First-principles data

* NbP5O15 in P1: HSE06, on the structure from r2SCAN, of the electrons alone, at long wavelengths index of refraction calculated with HSE06 1.639, birefringence Δn calculated with HSE06 0.094